Calculated properties

crystal, symmetry, theory, net spin moment [Bohr magnetons per atom]
AlNbIr2, I4/mmm, r²SCAN, 0.0
MgIrGa, I212121, r²SCAN, 0.0